Calculated properties

When gaseous Ir(C2H4)⁺ (triplet, cation of: (ethylene)iridium) is calculated with ωB97X-D3(BJ), the Hirshfeld charge of the iridium atom is 0.69 e, the Hirshfeld partial charge on the coordinated ethylene is 0.31 e, the Ir Hirshfeld spin population is 1.95 and the Hirshfeld spin population on the ethylene ligand is 0.06.

We ran ωB97X-D3(BJ) on gaseous Ir(MeCp)(C2H4)⁺ (doublet, cation of: (ethylene)(methylcyclopentadienyl)iridium) and found that its Hirshfeld charge of the iridium atom is 0.35 e, its Hirshfeld charge on the MeCp ligand is 0.51 e, its Hirshfeld partial charge on the coordinated ethylene is 0.14 e, its Ir Hirshfeld spin population is 0.57, its spin population on the MeCp fragment from Hirshfeld analysis is 0.24 and its Hirshfeld spin population on the ethylene ligand is 0.19.

We ran ωB97X-D3(BJ) on gaseous Ir(chd)⁺ (singlet, cation of: (1,3-cyclohexadiene)iridium) and found that its Hirshfeld charge of the iridium atom is 0.48 e and its Hirshfeld charge on the 1,3-cyclohexadiene ligand is 0.52 e.

We ran ωB97X-D3(BJ) on gaseous IrO2H (name: hydridodioxoiridium) and found that its Hirshfeld charge of the iridium atom is 0.45 e, its q_Hirshfeld per O atom is -0.23 e and its Hirshfeld charge of the hydrogen atom is 0.02 e.